Simulation summary

Ca4As3 (Pbam, #55) was studied in r2SCAN + SOC, where its band gap Eg including spin-orbit coupling (r2SCAN) equals 0.76 eV.
Within r2SCAN + SOC, RbCeCl5 (C2/c) is found to have a band gap Eg including spin-orbit coupling (r2SCAN) of 1.59 eV.
Within r2SCAN + SOC, melilite-type Y2Be2GeO7 is found to have a band gap Eg including spin-orbit coupling (r2SCAN) of 5.37 eV.
Pb3(SeO3)2I2 (C2/c, #15) was studied in r2SCAN + SOC, where its band gap Eg including spin-orbit coupling (r2SCAN) equals 2.65 eV.
KNaMgTe2 (I-4m2, #119) was studied in r2SCAN + SOC, where its band gap Eg including spin-orbit coupling (r2SCAN) equals 2.25 eV.
C6H10N8O8Zn3 (P21/c) was studied in r2SCAN + SOC, where its band gap Eg including spin-orbit coupling (r2SCAN) equals 4.70 eV.
Rb2TiAt6 (Fm-3m, #225) was studied in r2SCAN + SOC, where its band gap Eg including spin-orbit coupling (r2SCAN) equals 0.41 eV.
Within r2SCAN + SOC, Li2BaSiS4 (I-42m, #121) is found to have a band gap Eg including spin-orbit coupling (r2SCAN) of 3.12 eV.
Cd2TeS (I-42d, #122) was studied in r2SCAN + SOC, where its band gap Eg including spin-orbit coupling (r2SCAN) equals 1.10 eV.
K5SnBi3 (P21/c, #14) was studied in r2SCAN + SOC, where its band gap Eg including spin-orbit coupling (r2SCAN) equals 0.00 eV.
Within r2SCAN + SOC, Cs2CeCl6 (P-3m1, #164) is found to have a band gap Eg including spin-orbit coupling (r2SCAN) of 1.78 eV.
Within r2SCAN + SOC, Ca5Ga6O14 (Cmc21, #36) is found to have a band gap Eg including spin-orbit coupling (r2SCAN) of 3.83 eV.
Within r2SCAN + SOC, C26H24N2O10S2Zn (P-1, #2) is found to have a band gap Eg including spin-orbit coupling (r2SCAN) of 2.66 eV.
Rh2O3 (Pbcn) was studied in r2SCAN + SOC, where its band gap Eg including spin-orbit coupling (r2SCAN) equals 0.99 eV. Measurements on Rh2O3 (I, R-3c) find a band gap of 1.4 eV.
Within r2SCAN + SOC, CsYBe2Cl8 (R-3, #148) is found to have a band gap Eg including spin-orbit coupling (r2SCAN) of 4.39 eV.
Within r2SCAN + SOC, PbHfSi2O7 (C2, #5) is found to have a band gap Eg including spin-orbit coupling (r2SCAN) of 3.81 eV.